ωB97M-V//ωB97X-D3(BJ) run on gaseous FeF2, name: iron difluoride finished: iron 4s content of the orbital containing the added electron in the relaxed negative ion = 58 %, iron 3d content of the orbital containing the added electron in the relaxed negative ion = 38 %, rms radius of the added electron's orbital at the anion equilibrium geometry = 1.8 angstrom
ωB97M-V//ωB97X-D3(BJ) run on gaseous FeBr, name: iron monobromide finished: iron 4s content of the orbital containing the added electron in the relaxed negative ion = 68 %, iron 3d content of the orbital containing the added electron in the relaxed negative ion = 25 %, fraction of the relaxed anion's excess-electron orbital outside the occupied free-atom shells = 4 %, rms radius of the added electron's orbital at the anion equilibrium geometry = 1.9 angstrom
ωB97M-V//ωB97X-D3(BJ) run on gaseous Fe(dmbd), name: (2,3-dimethylbutadiene)iron (remark: a ground state's spin is unsure; the ion may have a lower form) finished: iron 4s content of the orbital containing the added electron in the relaxed negative ion = 36 %, carbon 2p content of the orbital containing the added electron in the relaxed negative ion = 32 %, carbon 2s content of the orbital containing the added electron in the relaxed negative ion = 4 %, fraction of the relaxed anion's excess-electron orbital outside the occupied free-atom shells = 23 %, rms radius of the added electron's orbital at the anion equilibrium geometry = 2.6 angstrom